{"compound": "TiTaAl4", "space_group": "Cmcm", "system": "Sc substituting for Ti, 1 in 6", "method": "DFT-r2SCAN", "lattice constant a [Å]": 3.917, "unit-cell edge length b [Å]": 12.21, "unit-cell parameter c [Å]": 7.999, "mean dopant–neighbour distance over the 12 closest atoms [Å]": 2.864, "change in cell volume per atom [%]": 1.007}
{"compound": "(001)-oriented YbNiGa surface", "space_group": "Pnma, no. 62", "system": "7.3 Å thick film", "method": "SOGGA", "E_vac − E_F [eV]": 2.62}
{"compound": "La3Ru", "space_group": "Pnma, no. 62", "method": "HSE12", "near-Fermi-level density of states (DOS, window half-width ≈ 0.4 eV) [states/eV per atom]": 0.735}
{"compound": "Y2MnSe4", "space_group": "I4_1/amd, no. 141", "system": "Fe(Mn) center, site fraction 1/4", "method": "r2SCAN+rVV10", "remark": "doubtful: the cell isn't fully relaxed", "ΔE_sub [eV]": 1.63}
{"compound": "ZrSn3S5Te3", "space_group": "P3m1", "system": "As substituting for S (site 1 of 5), 1 in 15", "method": "HSE06+D3(BJ)", "ΔE_sub [eV]": 1.19}
{"compound": "RaCa2As2", "space_group": "P-3m1", "method": "DFT-PBEsol", "volume [Å³ per atom]": 33.1}
{"compound": "alpha-SnO", "system": "C(O) center, site fraction 1/16", "method": "DFT (LDA)", "ΔE_sub [eV]": 6.53}
{"compound": "TaNb4V2N7", "space_group": "P-6m2, no. 187", "method": "DFT-r2SCAN", "lattice constant a [Å]": 2.899, "unit-cell parameter c [Å]": 19.67}
{"compound": "Hf4TiV2N7", "space_group": "R3m, no. 160", "method": "AM05", "remark": "not the ground state; doubtful", "near-Fermi-level density of states (DOS, window half-width ≈ 0.4 eV) [states/eV per atom]": 0.480}
{"compound": "W2MoS4Te2", "space_group": "Cm, no. 8", "system": "isolated sheet, 1 layer thick", "method": "r2SCAN+rVV10", "remark": "doubtful", "ionization potential (IP) [eV]": 4.92}
{"compound": "Ni8CuRhAl10", "space_group": "I4/mmm, no. 139", "method": "MACE-MPA-0 (machine-learned potential)", "Hill shear modulus [GPa]": 67.33, "E_VRH [GPa]": 178.5, "max. Γ phonon freq. (computed cell) [cm⁻¹]": 339.9, "formation energy referenced to the P4/mmm phases of Ni4RhAl5 and Ni4CuAl5 [meV per atom]": -4.208, "ν_H": 0.326, "polycrystalline P-wave velocity [km s⁻¹]": 6.520}
{"compound": "Ca2RuPt3Si4", "space_group": "P-4m2, no. 115", "system": "neutral Pt(Si) center (site 2 of 3), relative to the pure elements, supercell of 30 atoms", "method": "MS-B86bl", "remark": "doubtful: it includes the strain energy of another functional's geometry", "energy of formation [eV]": 0.87}
{"compound": "Zr2TiMnS6", "space_group": "R3, no. 146", "system": "neutral Mn(Zr) center (site 1 of 2), relative to the pure elements, supercell of 30 atoms", "method": "DFT-PBEsol", "energy of formation [eV]": 2.95}
{"compound": "(110)-oriented Ba3Ga2Si4 surface", "space_group": "C2/m, no. 12", "system": "7.9 Å thick film", "method": "DFT-HSE06", "E_vac − E_F [eV]": 3.24}
{"compound": "HfS2", "space_group": "R-3m, no. 166", "system": "isolated sheet, 1 layer thick", "method": "rVV10", "CBM depth below vacuum [eV]": 5.21}
{"compound": "SrMoF6", "space_group": "Fm-3m, no. 225", "system": "neutral V(Mo) center, periodic cell with 32 atoms", "method": "TM", "remark": "doubtful: the average over energy may be far from the value at the Fermi level itself, and can even change the other way", "near-Fermi-level density of states (DOS, window half-width ≈ 0.4 eV) [states/eV per atom]": 0.761}
{"compound": "(110)-oriented Y2CoZn surface", "space_group": "Fm-3m, no. 225", "system": "9.6 Å thick film", "method": "DFT-HSE06", "near-Fermi-level density of states (DOS, window half-width ≈ 0.2 eV) [states/eV per atom]": 0.736}
{"compound": "(10-10)-oriented CaAuSb surface", "space_group": "P6_3mc, no. 186", "system": "4.0 Å thick film", "method": "DFT-HSE06", "remark": "doubtful: it includes the strain energy of another functional's geometry", "surface energy σ [J/m2]": 0.72}
{"compound": "quadruple perovskite YFe4Cu3O12", "space_group": "Im-3, no. 204", "method": "DFT-r2SCAN", "remark": "doubtful", "near-Fermi-level density of states (DOS, window half-width ≈ 0.4 eV) [states/eV per atom]": 0.223, "spin polarization near E_F [%]": 33.10, "largest on-site spin moment [μB]": 3.463}
{"compound": "Co3Al3Si", "space_group": "R-3m, no. 166", "system": "neutral V(Si) center, periodic cell with 28 atoms", "method": "DFT-r2SCAN", "mean outward displacement of first-shell atoms from the defect site [Å]": 0.075, "maximum atomic displacement in the host lattice [Å]": 0.075}
{"compound": "(001)-oriented NbNiAs surface", "space_group": "Pnma, no. 62", "system": "10.8 Å thick film", "method": "SevenNet-l3i5 (machine-learned potential)", "surface energy σ [J/m2]": 1.40}
{"compound": "YGaGe", "space_group": "P3m1", "system": "neutral Ga-on-Ge antisite, 24-atom cell, from the pure elements", "method": "r2SCAN-L", "remark": "doubtful: it includes the strain energy of another functional's geometry", "energy of formation [eV]": -0.20}
{"compound": "stannite Cu2CdSiTe4", "space_group": "I-42m, no. 121", "system": "Bi(Cd) center, site fraction 1/4", "method": "DFT-r2SCAN", "lattice constant a [Å]": 6.251, "unit-cell parameter c [Å]": 11.71, "mean dopant–neighbour distance over the 4 closest atoms [Å]": 3.028, "change in cell volume per atom [%]": 2.103}
{"compound": "Ta3Nb5N12", "space_group": "Pm, no. 6", "method": "DFT-HSE06", "calculated VBM–CBM gap [eV]": 0.00}
{"compound": "Cs6TeSO8F2", "space_group": "F-43m, no. 216", "method": "AM05", "remark": "doubtful: it includes the strain energy of another functional's geometry", "formation energy referenced to the P-43m phases of Cs3TeO4F and Cs3SO4F [meV per atom]": 6.363}
{"compound": "Ge3Si7", "space_group": "I-4m2", "system": "neutral Si vacancy (site 1 of 4), 50-atom cell, Si-rich", "method": "DFT (LDA)", "remark": "doubtful: it includes the strain energy of another functional's geometry", "energy of formation [eV]": 4.04}
{"compound": "Nb3W3PtAl", "space_group": "R3", "method": "PET-OMat-S (machine-learned potential)", "ΔH_f [eV/atom]": -0.18}
{"compound": "TiNbMoAl5", "space_group": "P4/mmm", "system": "neutral Al vacancy (next to 6 Al, 2 Mo, 2 Nb and 2 Ti), 32-atom cell", "method": "DFT-PBEsol", "near-Fermi-level density of states (DOS, window half-width ≈ 0.4 eV) [states/eV per atom]": 0.578}
{"compound": "(100)-oriented VRuGa surface", "space_group": "I4mm, no. 107", "system": "10.5 Å thick film", "method": "DFT-PBEsol", "surface energy σ [J/m2]": 2.63}
{"compound": "W2SnS4Se2", "system": "Cl(Se) center (next to 1 Sn and 2 W) in a sheet, dopant: Cl, 25%", "method": "DFT-r2SCAN", "remark": "doubtful: the result may have an error that comes from the set-up or the analysis", "mean dopant–neighbour distance over the 3 closest atoms [Å]": 2.678}
{"compound": "MgCu2Se2", "space_group": "R-3m", "method": "DFT-r2SCAN", "ΔH_f [eV/atom]": -0.61}
{"compound": "Sc5AlN6", "space_group": "Cmmm, no. 65", "method": "DFT-HSE06", "calculated VBM–CBM gap [eV]": 1.17}